Calculated properties

| Formula | Symmetry | System | Theory | Result |
|---|---|---|---|---|
| tetragonal ScBa<sub>2</sub>O<sub>4</sub>(101) surface | I4/mmm, tetragonal | a half-occupied layer of O termination above Ba | r2SCAN meta-GGA | surface energy 0.84 J/m2 |
| spinel Sc<sub>2</sub>CdSe<sub>4</sub> | - | substitutional zirconium impurity at the scandium site (ZrSc), in the growth limit that most favours this defect | r2SCAN+rVV10 with HSE06 band edges | formation energy with Fermi level at valence band top (charge +1) -1.12 eV; formation energy with Fermi level at valence band top (charge 0) 0.23 eV |
| AgCuAl2Te4 | I-42m | Sr on Ag's site | DD-RSH-CAM | transition level above valence band (+1/0) 1.78 eV; transition level below conduction band (+1/0) 0.02 eV |
| orthorhombic InBiO<sub>3</sub>(010) surface | Pnma, orthorhombic | a half-occupied layer of BiO termination above O | r2SCAN meta-GGA | filled surface states above valence top 0.10 eV; tensile surface stress averaged over directions 1.9 N/m |